amorphous In-Ga-Zn oxide (In:Ga:Zn = 2:3:1), O atom (bonded to 3 Ga at 1.86 to 1.92 Å), defect-free, quenched sample 1 by HSE06 on r²SCAN geometries (remark: such values missed their lab check; a learned potential made the glass) => ¹⁷O C_Q 6.78 MHz
amorphous In-Ga-Zn oxide (In:Ga:Zn = 3:2:1), O atom (bonded to 1 In and 2 Ga; 2.74 Å from the defect) at interstitial H (charge +1; as a hydroxyl; nearest metals Ga at 2.4 Å, In at 2.6 Å, Zn at 2.6 Å, Ga at 2.8 Å and In at 3.1 Å) by r2SCAN (remark: such values missed their lab check; a learned potential made the glass) => ¹⁷O C_Q -4.69 MHz, quadrupolar asymmetry parameter η_Q 0.52
low-density a-InGaZnO4 model with ρ = 5.53 g·cm⁻³, O atom (bonded to 1 In and 2 Ga at 1.84 to 2.09 Å), undefected host, quenched structure no. 6 by HSE06 on r²SCAN geometries (remark: such values missed their lab check; a learned potential made the glass) => ¹⁷O C_Q 5.83 MHz
amorphous In-Ga-Zn oxide (In:Ga:Zn = 1:2:1), O atom (bonded to 1 In, 1 Ga and 1 Zn; 3.32 Å from the defect) at interstitial H (charge -1; as H on metal; nearest metals In at 1.8 Å, In at 2.6 Å, In at 3.2 Å, In at 3.4 Å and Ga at 3.4 Å) by HSE06 on r²SCAN geometries (remark: such values missed their lab check; a learned potential made the glass; usually not the lowest form at this charge) => ¹⁷O C_Q 4.94 MHz
amorphous 3:1:2 indium-gallium-zinc oxide, O atom (bonded to 1 In, 1 Ga and 1 Zn; to 2 In, 1 Ga and 1 Zn without the defect; 3.43 Å from the defect) at an O vacancy holding one H (charge -1; as H on metal; the missing O was bonded to 3 In; nearest metals In at 1.5 Å, In at 2.2 Å, Ga at 2.5 Å, In at 2.7 Å and In at 3.5 Å) by HSE06 on r²SCAN geometries (remark: such values missed their lab check; a learned potential made the glass; it may ionize in a larger cell; metals trap two of the electrons, and in HSE06 such forms are almost never as stable as charge +1; includes a lasting rearrangement of the glass) => ¹⁷O C_Q 5.53 MHz
amorphous 1:4:1 indium-gallium-zinc oxide, O atom (bonded to 2 Ga and 1 Zn; 3.34 Å from the defect) at interstitial H (charge +1; as a hydroxyl; nearest metals Ga at 2.5 Å, Zn at 2.5 Å, In at 3.0 Å, Ga at 3.4 Å and In at 3.4 Å) by LAK on r²SCAN geometries (remark: such values missed their lab check; a learned potential made the glass; the sign means little, as η is near 1) => ¹⁷O C_Q -4.16 MHz
amorphous oxide of In and Zn in the atomic ratio 1:1, O atom (bonded to 2 In and 1 Zn; 3.76 Å from the defect) at interstitial H (charge +1; as a hydroxyl; nearest metals In at 2.3 Å, Zn at 2.5 Å, In at 2.6 Å, In at 2.6 Å and In at 2.9 Å) by LAK on r²SCAN geometries (remark: such values missed their lab check; a learned potential made the glass; the sign means little, as η is near 1) => ¹⁷O C_Q -3.65 MHz
amorphous 4:2:3 indium-gallium-zinc oxide, O atom (bonded to 3 In and 1 Zn; 3.35 Å from the defect) at an O vacancy holding two H (charge +2; as one H on metal and a hydroxyl; the missing O was bonded to 3 In; nearest metals In at 2.1 Å, In at 2.5 Å, Zn at 2.8 Å, In at 2.9 Å and Zn at 3.4 Å) by r2SCAN (remark: such values missed their lab check; a learned potential made the glass) => ¹⁷O C_Q 3.11 MHz, quadrupolar asymmetry parameter η_Q 0.48